Simulation summary

We ran DFT (r2SCAN) on AgPbF<sub>4</sub> in #140 and found that its electron density of states mass is 2.7 m_e, its effective density of conduction states at 300 K is 1.1e+20 per cm³, its distance to the next conduction band of its spin is 0.05 eV, its hole mass is 4.0 m_e, its hole density of states mass is 6.0 m_e and its effective density of valence states at 300 K is 3.7e+20 per cm³.
We ran DFT (r2SCAN) on stillwellite-type barium borophosphate and found that its electron density of states mass is 0.49 m_e, its effective density of conduction states at 300 K is 8.7e+18 per cm³, its distance to the next conduction band is 0.70 eV, its hole mass is 2.2 m_e, its hole density of states mass is 2.4 m_e and its effective density of valence states at 300 K is 9.6e+19 per cm³.
We ran r²SCAN+rVV10 on C<sub>18</sub>H<sub>10</sub>F<sub>4</sub> in #2 and found that its electron density of states mass is 3.9 m_e, its effective density of conduction states at 300 K is 1.9e+20 per cm³, its distance to the next conduction band is 0.79 eV, its hole mass is 3.1 m_e, its hole density of states mass is 5.3 m_e and its effective density of valence states at 300 K is 3.1e+20 per cm³.
We ran r²SCAN+rVV10 on Li<sub>2</sub>BiSbTe<sub>4</sub> in #10 and found that its electron density of states mass is 0.34 m_e, its effective density of conduction states at 300 K is 4.9e+18 per cm³, its distance to the next conduction band is 0.21 eV, its hole mass is 0.62 m_e, its hole density of states mass is 1.8 m_e and its effective density of valence states at 300 K is 5.9e+19 per cm³.